First-principles data

indium gallium oxide (amorphous, 1 In per 5 Ga), Ga atom (bonded to 5 O; 3.37 Å from the defect) at an O vacancy holding one H (charge -1; as H on metal; the missing O was bonded to 1 In and 2 Ga; nearest metals Ga at 1.7 Å, In at 1.9 Å, Ga at 2.1 Å, Ga at 3.1 Å and Ga at 3.6 Å) | HSE06 on r2SCAN geometries (remark: such values missed their lab check; a learned potential made the glass; metals trap two of the electrons, and in HSE06 such forms are almost never as stable as charge +1) | ⁷¹Ga NMR quadrupolar coupling parameter C_Q: -12.0 MHz
bilayer of GaSe-type GaInS2 (S-In-Ga-S from the bottom) on SnS2 sliding from AbC AccA to AbC BaaB stacking, site letters run upward, cations lowercase and anions uppercase, layers constrained to equal in-plane lattice constants | rev-vdW-DF2 (remark: not checked against measurements; this method probably binds layers somewhat too strongly) | interlayer binding energy (in AbC AccA stacking): 16.54 meV/Å² | activation energy for interlayer sliding from AbC AccA stacking: 19.40 meV per unit cell | areal sliding barrier from AbC AccA stacking: 1.632 meV/Å² | interlayer sliding barrier for sliding away from AbC BaaB stacking: 12.07 meV per unit cell
reaction Si3H8* → SiH3SiH2SiH2* + H* on Si-terminated MnP-type RhSi(011) (axes b < a < c) precovered with 4.4 CH2CHCH2 per nm², A = 1.58 nm² | RPBE//rev-vdW-DF2 (remark: the layer rearranges into a higher form than its reference, and a lower one may exist) | transition-state energy relative to the gas-phase reactant: 2.72 eV
complex of one oxygen vacancy and 2 fluorine atoms near the interface of Si4O5N2 on Si(001), 0.3 Å into the a-Si4O5N2 from interface 1 | HSE06 (remark: one site in one model) | net magnetic moment (spin only) in charge state +2: 0.00 μB
bare monoclinic ZrO2(001), ordered monolayer of C6H6O (R-OH → RO* + H*, R = phenyl, H* on a surface anion), 3.73 molecules per nm², 1 per cell | BEEF-vdW on rev-vdW-DF2 geometries (remark: this kind of calculation missed its lab check; such changes were mostly too negative; the surface may rebuild to a lower form) | coating-induced vacuum level shift without band bending: -0.64 eV
Si(100)-(2×1) surface with every surface dimer terminated by one Cl per atom, etch step (*Si)2(*SiCl)SiCl + H(g) → (*Si)(*SiCl)SiHCl + *Si• (H• breaking the Si-Si back bond), cell area 1.18 nm² | transition-state theory on HSE06-D3(BJ)//r2SCAN+rVV10 with a CCSD(T) cluster correction (remark: this method missed its lab check on barriers; semilocal DFT tends to lower or remove radicals' barriers; the saddle may be that of another motion) | log10 of the rate per vacant site in s⁻¹ for barrier crossing from the gas phase, 1 Torr and 25 °C: 4.8 | log10 of the rate per vacant site in s⁻¹ for barrier crossing from the gas phase, 1 Torr and 250 °C: 5.0 | log10 of the rate per vacant site in s⁻¹ for barrier crossing from the gas phase, 1 Torr and 600 °C: 5.2
reaction 4 TiCpCl3(g) + SiHCl3(g) + H2(g) → TiSi(s) + 3 TiCl4(g) + 10 C2H2(g) + 3 HCl(g) | ωB97M(2) with measured sublimation enthalpies and rev-vdW-DF2's formation energy of the solid (remark: the same calculation in ωB97M-V missed its lab check) | enthalpy change of the reaction at 298 K: 24.97 eV
indium phosphide (InP), complex of O at the P position and O at the P position, charge 0, C2v symmetry, local vibrational mode: the highest of 5, shared by the defect's O and O | r²SCAN | E_kin(atom)/E_kin(mode) for the other of the two O atoms in the defect: 0.51 | fractional contribution of one of the defect's two oxygen atoms to the kinetic energy of the mode: 0.41 | angle between ⟨111⟩ and the displacement of the other of the two O atoms in the defect: 16 degrees